TASK predicts that Nb2Mg3O8 [C2/m] has a median energy of the optical transitions of 9.584 eV. G0W0+BSE gives GeCl3 [R-3] (at 4 GPa) a median energy of the optical transitions of 10.81 eV. Hartree-Fock predicts that CuLi2SbS4 [Pc] ((001) in-plane biaxial strain of +1%) has a median energy of the optical transitions of 14.19 eV. hybrid DFT (HSE06) predicts that U2RbKO6 [Fm-3m] (remark: doubtful: the result may have an error that comes from the set-up or the analysis) has a median energy of the optical transitions of 10.40 eV. hybrid DFT (HSE06) predicts that RbBrI6 [R-3m] (remark: doubtful) has a median energy of the optical transitions of 3.748 eV. HSE06+BSE gives Sn2BiKO6 [R3] (lattice parameters set to KBiTi2O6 values) a median energy of the optical transitions of 7.492 eV. DFT (r2SCAN) predicts that In2CuNaSe4 [Aem2] has a median energy of the optical transitions of 3.787 eV and an energy relative to the I-42m order of 30.05 meV/atom. rev-vdW-DF2 predicts that BPH5Br [Cmc2_1] has a median energy of the optical transitions of 8.210 eV. r2SCAN+rVV10 predicts that beta-tin(II) sulfide has a median energy of the optical transitions of 2.849 eV. r2SCAN+rVV10 predicts that CdPb3Se4 [Amm2] (at a pressure of 3 GPa) has a median energy of the optical transitions of 3.054 eV. r2SCAN+rVV10 predicts that PdTeO3 [P2_1/m] ((001) in-plane biaxial strain of +1%) has a median energy of the optical transitions of 5.326 eV, an energy relative to the unstrained cell of 0.254 meV/atom and a mean in-plane stress, positive in tension of 0.453 GPa. DFT-PBEsol predicts that GaPbF5 [C2/c] has a median energy of the optical transitions of 8.704 eV. DFT (r2SCAN) gives BiSrO3 [P2_1/c] ((010) in-plane biaxial strain of -1.5%) a median energy of the optical transitions of 4.364 eV, an energy relative to the unstrained cell of 4.699 meV/atom and a mean in-plane stress, positive in tension of -3.053 GPa. DFT-PBEsol predicts that WV2O8 [P1] has a median energy of the optical transitions of 4.833 eV. DFT-PBEsol predicts that Hg3Mg2S5 [I-4m2] has a median energy of the optical transitions of 4.643 eV. HSE06+BSE predicts that PbMgSe2 [Pmmn] has a median energy of the optical transitions of 3.088 eV. r2SCAN+D4 gives Al2SeSCl2 [Pm] (+1.2% uniaxial strain along [010]) a median energy of the optical transitions of 8.075 eV. hybrid DFT (HSE06) predicts that GeHfO3 [Pm-3m] (remark: doubtful: two programs disagree under PBEsol) has a median energy of the optical transitions of 6.236 eV. DFT (r2SCAN) predicts that TiCdCl6 [R-3] has a median energy of the optical transitions of 5.375 eV. DFT (r2SCAN) predicts that Cd5S4Se [I4/m] (+1% uniaxial strain along [001]) has a median energy of the optical transitions of 4.843 eV, an energy relative to the unstrained cell of 0.550 meV/atom and a uniaxial stress, positive in tension of 0.990 GPa. TASK predicts that HfS2 (hafnium disulphide) [P-6m2] has a median energy of the optical transitions of 6.505 eV. hybrid DFT (HSE06) gives Rb2GeBr3Cl2I [P1] a median energy of the optical transitions of 6.795 eV. DFT-PBEsol gives 2H delafossite silver aluminum oxide a median energy of the optical transitions of 4.807 eV. DFT-PBEsol gives WMoLu2N6 [R3] a median energy of the optical transitions of 3.293 eV. rev-vdW-DF2 gives GaBr2 (gallium(II) bromide) [C2/m] (at a pressure of 3 GPa) a median energy of the optical transitions of 5.920 eV. G0W0+BSE gives CsMg3ZnPAs2 [Pmm2] (-1.5% biaxial strain in the (010) plane) a median energy of the optical transitions of 4.383 eV. DFT (r2SCAN) predicts that Zn2Cd2MgO5 [C2] has a median energy of the optical transitions of 5.935 eV and an energy relative to the I-4m2 order of -1.842 meV/atom. rev-vdW-DF2 gives orthorhombic silicon(IV) sulfide ((010) in-plane biaxial strain of -1.5%) a median energy of the optical transitions of 6.979 eV, an energy relative to the unstrained cell of 2.290 meV/atom and a mean in-plane stress, positive in tension of -0.958 GPa. MGGAC predicts that GaAl2B2As5 [R3m] has a median energy of the optical transitions of 5.520 eV. DFT-PBEsol predicts that Hf2N2Se [P-3m1] has a median energy of the optical transitions of 5.154 eV and an energy relative to the P63/mmc structure of 16.34 meV/atom. DFT-PBEsol predicts that TaLaMg2O6 [R-3] (at a pressure of 5 GPa) has a median energy of the optical transitions of 8.052 eV. HSE06+BSE predicts that BaZrF6 (barium fluorozirconate) [Fm-3m] ((110) in-plane biaxial strain of -2.25%) has a median energy of the optical transitions of 9.911 eV.